Computed values

Within DFT (r2SCAN), Co2 In1 Ni3 (#164) is found to have an enthalpy of formation of -0.03 eV atom⁻¹.
Ge1 Mg1 S3 (#2) (without spin polarization) was studied in r2SCAN+rVV10, where its enthalpy of formation equals -0.88 eV atom⁻¹.
S6 Sb1 Sc1 Sn2 (#31) was studied in HSE06+D3, where its enthalpy of formation equals -0.88 eV atom⁻¹.
Within DFT (r2SCAN), Cu4 Ge1 O4 (#54) is found to have an enthalpy of formation of -0.89 eV atom⁻¹.
Fe3Ni (P63/mmc) was studied in DFT-PBEsol, where its enthalpy of formation equals 0.07 eV atom⁻¹.
beta-GaSe (P63/mmc) was studied in r2SCAN+rVV10, where its enthalpy of formation equals -0.68 eV atom⁻¹. Experimentally, GaSe (phase not stated) has a formation enthalpy of -161.2 kJ/mol.
Within DFT (r2SCAN), Pt1 Se2 Sr1 (#14) is found to have an enthalpy of formation of -1.27 eV atom⁻¹.
ZrTiMn4 (F-43m) (no spin) was studied in DFT (r2SCAN), where its enthalpy of formation equals 0.11 eV atom⁻¹.